Calculated properties

elementary step SiH2Cl2* → SiHCl2* + H* on the F-precovered (10.2 per nm²) Si-terminated IrSi(011) surface, axes b < a < c, slab area 1.57 × 10⁻¹⁴ cm² per cell | rev-vdW-DF2 (remark: the layer has a lower arrangement that the search missed; the surface itself rearranges; counts from the reactant's rearranged layer; the search may have missed a lower arrangement of the layer; may include a further rebuilding of the surface) | d(Si–H) at the transition state for the bond being cleaved 1.76 Å | magnitude of the imaginary vibrational wavenumber at the saddle point, slab kept rigid 78 1/cm | net QTAIM charge on the adsorbate in the transition state 0.21 e | zero-point energy correction to the forward activation energy 0.00 eV
monoclinic Ga2O3, Li replacing Ga neighboring C replacing O, charge +2, on the O site with 3 Ga at 1.84 to 1.94 Å, the O site with 4 Ga at 1.87 to 2.07 Å and the Ga site with 6 O at 1.94 to 2.08 Å, atom: O with 1 C at 1.30 Å, 1 Ga at 2.01 Å and 1 Li at 2.25 Å, part of the defect | PBEsol ΔSCF on r²SCAN geometries (remark: such values missed their lab check) | O 1s core-level shift with respect to the site-averaged pristine bulk value 2.20 eV
a-InGaO (In:Ga = 1:5), O atom (bonded to 2 Ga; to 3 Ga without the defect; 3.54 Å from the defect) at an O vacancy holding one H (charge -1; as H on metal; the missing O was bonded to 3 Ga; nearest metals Ga at 1.8 Å, Ga at 1.8 Å, Ga at 2.6 Å, Ga at 3.4 Å and Ga at 3.5 Å) | r2SCAN (remark: not checked against measurements; a learned potential made the glass; metals trap two of the electrons, and in HSE06 such forms are almost never as stable as charge +1; includes a lasting rearrangement of the glass; without the cell's charged background, about 0.2 eV higher per unit of positive charge; with the core hole its sign may differ) | initial-state O 1s core-level binding energy shift relative to the O average in the defect-free film -0.73 eV | initial-state O 1s core-level binding energy shift relative to the same atom in the defect-free structure -0.62 eV
SiC in P63mc, Sc on Si's site at the Si core of the basal 90° Shockley partial, 4H polytype, Burgers vector 1/3⟨1-100⟩, line along ⟨11-20⟩, glide plane (0001), core structure: glide set, with the double-period reconstruction, one defect per 12.3 Å of line | r2SCAN | shortest interatomic distance to Sc at the core in charge state -1 2.16 Å | Löwdin charge on Sc at the dislocation core in charge state -1 1.10 e | core-centre distance of the minimum-energy site, charge -1 2.1 Å | Voronoi excess volume, before segregation, of its most favourable core site at charge -1 8.1 %
O/Ir(100) with 13.6 O atoms nm⁻² adsorbed on the originally clean surface, reaction O(g) → O(surface), periodic surface cell, 1.18 nm² in area | RPBE//r²SCAN+rVV10 (remark: r2SCAN+rVV10 missed its lab check) | mean energy of reaction for building up this coverage from zero -4.16 eV
Cl at the [0001] Σ13 (31-40) symmetric tilt grain boundary in hcp Ru, Γ = 1/0.83 atoms/nm² | PBEsol (remark: the same calculation in r2SCAN missed its lab check) | minimum segregation energy over all sites, relative to a substitutional site in bulk Ru (negative if bound) -1.86 eV
OH adsorbed on α-cristobalite SiO2(101) with 4.9 OCH3 per nm², coverage 0.61 per nm², intact | rev-vdW-DF2//r²SCAN+rVV10 (remark: not checked against measurements; at best metastable, as a reacted form is lower in r2SCAN+rVV10) | adsorption energy E_ads (negative = exothermic) -0.48 eV
a-GaZnO (Ga:Zn = 1:2), O atom (of a hydroxyl; neighbours Ga at 1.91 Å (which has 4 O), Zn at 2.02 Å (4 O); H at 0.984 Å; 0.98 Å from the defect) at interstitial H (charge +1; as a hydroxyl; nearest metals Ga at 2.5 Å, Zn at 2.5 Å, Zn at 2.8 Å, Ga at 3.0 Å and Zn at 3.3 Å) | r²SCAN with half a core hole (remark: such values missed their lab check; a learned potential made the glass; includes a lasting rearrangement of the glass) | shift in the O K-edge absorption threshold with respect to the same atom without the defect 2.06 eV | shift of the intensity-weighted mean energy of the O K-edge absorption vs. the same atom with the defect absent 1.47 eV
amorphous-phase HfF4, ligand transfer F* + Si(CH3)3(NMe2) → NMe2* + SiF(CH3)3, which hands NMe2 to a top Hf atom (originally bonded to 6 F), periodic surface cell, 1.39 nm² in area | r²SCAN+rVV10 (remark: this method missed its lab check on barriers; one site of one small amorphous model) | activation barrier relative to the adsorbed state 1.40 eV | transition-state energy relative to the separated reactants -0.32 eV | transition-state energy relative to the adsorbed products 0.74 eV | overall activation barrier including product desorption (maximum energy increase from any state to a subsequent one) 1.47 eV
InAl3As4 in No. 215, Sn replacing As, ordered alloy | r2SCAN | dNN(Sn–Al) at q = 0 2.60 Å | distance of the Sn atom from the lattice site, charge 0 0.07 Å
a-InGaO (In:Ga = 1:1), In atom (bonded to 5 O and 1 H; to 6 O without the defect; 1.99 Å from the defect) at an O vacancy holding one H (charge +1; as H on metal; the missing O was bonded to 3 In and 1 Ga; nearest metals In at 2.5 Å, In at 2.5 Å, In at 2.7 Å, Ga at 2.7 Å and In at 3.0 Å) | LAK on r²SCAN geometries (remark: such values missed their lab check, which had only other elements; a learned potential made the glass; includes a lasting rearrangement of the glass) | QCC C_Q for In-115 -206 MHz
a-GaZnO (Ga:Zn = 1:1), O atom (bonded to 2 Ga and 1 Zn; 3.27 Å from the defect) at an O vacancy (charge 0; the missing O was bonded to 1 Ga and 2 Zn; nearest metals Ga at 1.4 Å, Zn at 1.5 Å, Zn at 1.8 Å, Ga at 3.3 Å and Ga at 3.4 Å) | LAK on r²SCAN geometries (remark: such values missed their lab check; a learned potential made the glass) | ¹⁷O QCC (C_Q) 4.59 MHz
second intermediate in the aqueous cleavage of the Si-O bond of Si(OH)2F-OH by HF with HCl, 3 further explicit waters, etchant at 1 mol/L, its parts already together, associative path; at this point: adduct | ωB97M-V/SMD//B3LYP-D4 | Si-O Wiberg bond order (bond to the leaving group) 0.42 | IAO charge on the central Si atom 1.99 e | partial charge on the leaving oxygen from intrinsic atomic orbital analysis -0.71 e
bare W(110), C atom (bonded to 2 O and C, and to W of the surface) of intact adsorbed CF3COOH, coverage 0.88 per nm² | r²SCAN ΔSCF on r²SCAN+rVV10 geometries (remark: not checked against measurements) | vacuum-referenced C 1s binding-energy shift (work function of the adsorbate-free surface added) vs. gas-phase CF3COOH (C bonded to 2 O and C) -4.65 eV | carbon 1s binding energy shift excluding final-state relaxation (measured from C with 2 O and one C as bonded neighbours in CF3COOH vapour, aligned to the vacuum level by adding the adsorbate-free work function) -0.80 eV | screening contribution to the C 1s binding energy shift with respect to C bound to 2 O and C in gaseous CF3COOH (adsorbate-free surface work function added) -3.85 eV
non-crystalline In–Ga–Zn oxide with [In]:[Ga]:[Zn] = 3:1:1, 18 non-hydroxyl O atoms (those within 4 Å of the defect) at an O vacancy holding two H (charge +2; as one H on metal and a hydroxyl; the missing O was bonded to 2 In and 1 Ga; nearest metals Ga at 1.7 Å, In at 2.3 Å, In at 2.9 Å, In at 3.3 Å and Zn at 3.4 Å) | r2SCAN (remark: not checked against measurements; a learned potential made the glass; includes a lasting rearrangement of the glass; without the cell's charged background, about 0.2 eV higher per unit of positive charge) | average initial-state O 1s core-level binding energy shift relative to the same atoms in the defect-free structure 0.25 eV
Ga vacancy point defect near the junction of InP(001) and In0.5Ga0.5As lattice-coherent with it in the plane, 5.2 Å inside the In0.5Ga0.5As layer from interface no. 1, 4-fold As coordination | HSE06 (remark: one site in one model; one charge is only metastable; the defect moves or rebonds away from this site; not converged with the cell's size; this method missed its lab check) | Et − Ev (+3/+1), In0.5Ga0.5As -0.17 eV | distance below the In0.5Ga0.5As CBM of the Fermi level at which charge states +3 and +1 have equal formation energy 0.69 eV | Et − Ev (+3/+1), InP 0.29 eV | distance below the InP CBM of the Fermi level at which charge states +3 and +1 have equal formation energy 1.03 eV | Et − Ev (+2/+1), In0.5Ga0.5As -0.51 eV | distance below the In0.5Ga0.5As CBM of the Fermi level at which charge states +2 and +1 have equal formation energy 1.02 eV
non-crystalline In–Ga–Zn oxide with [In]:[Ga]:[Zn] = 1:1:2, Zn atom (bonded to 4 O; 3.64 Å from the defect) at an O vacancy (charge +2; the missing O was bonded to 4 In; nearest metals In at 2.3 Å, In at 2.4 Å, In at 2.4 Å, Zn at 2.8 Å and In at 3.3 Å) | r2SCAN (remark: not checked against measurements; a learned potential made the glass; includes a lasting rearrangement of the glass; without the cell's charged background, about 0.2 eV higher per unit of positive charge; with the core hole its sign may differ) | initial-state Zn 1s core-level binding energy shift relative to the Zn average in the defect-free film -0.07 eV | initial-state Zn 1s core-level binding energy shift relative to the same atom in the defect-free structure -0.02 eV
Si3H8 adsorbed on Si-terminated PtSi(011) (axes b < a < c) precovered with 4.4 PF3 per nm², slab area 1.58 × 10⁻¹⁴ cm² per cell | RPBE//rev-vdW-DF2 (remark: the same calculation in rev-vdW-DF2 missed its lab check on clean surfaces; the layer has a lower arrangement that the search missed; the search may have missed a lower arrangement of the layer) | E_ads (negative if bound) 0.52 eV | shift in adsorption energy vs. the clean surface (positive if weaker) 0.23 eV
BAs:C (F-43m, [C] = 2.3×10²¹ cm⁻³, 6.25% of the B sublattice), periodic neutral impurities, r2SCAN lattice of the undoped host, spin-orbit coupling neglected | HSE06 on r²SCAN geometries (remark: this method missed its lab check) | computed Eg(doped) − Eg(undoped), taken between host-like band edges -0.134 eV
layered hexagonal (held flat) GaN with Be on 16.7% of the cation sites and Hf on 16.7% of the cation sites, stress-free, one quasi-random Ga32Be8Hf8N48 cell | HSE06 on r²SCAN+rVV10 geometries (remark: not checked against measurements) | highest occupied level relative to that of the wurtzite phase, aligned at the anions 0.92 eV | shift of the conduction band minimum from its wurtzite-phase value, referenced to the anions 0.01 eV
Hf diffusion along the Σ5(310)[001] STGB in fcc Rh | r2SCAN (remark: this method missed its lab check) | diffusion activation energy along [001], including any defect formation 2.27 eV
Ti-O bond-breaking step in wet etching of TiO2 (modeled by the Ti(OH)3-OTi(OH)3 cluster) by liquid water, 3 extra explicit H2O, pure water, hydrolysis reaction | ωB97M-V/C-PCM//B3LYP-D4 (remark: this method missed its lab check; includes the metal's uptake of water; the metal may hold too few waters; forms with a further bridge, which can be much lower, were left out) | G(reactant complex) − G(separated reactants) at 25 °C -14.8 kJ/mol | ΔG(separated reactants → product complex) at 25 °C 32.5 kJ/mol
Nb4N3 in I4/mmm, dissolved V, rich limits set by the pure elements or spontaneous vacancies, ignoring other compounds | r2SCAN (remark: this method missed its lab check) | Nb-rich equilibrium activation enthalpy of diffusion via V_Nb, with its most stable site as the zero of energy 4.95 eV | activation energy for Nb-vacancy-mediated diffusion at equilibrium under N-rich conditions, referenced to the most stable site 3.32 eV
monoclinic ZrO2 in P21/c, Ca on Zr's site, charge -1, spin 1/2, about C1 symmetry, nucleus: Ca with 7 O at 2.21 to 2.42 Å, part of the defect, 2.28 Å from the atom with the most spin | HSE06 (remark: this charge is never the stable one; the isotropic part lacks core polarization) | ⁴³Ca Fermi-contact hyperfine constant 2.69 MHz | anisotropic ⁴³Ca hyperfine constant b (A∥ = a + 2b) -0.12 MHz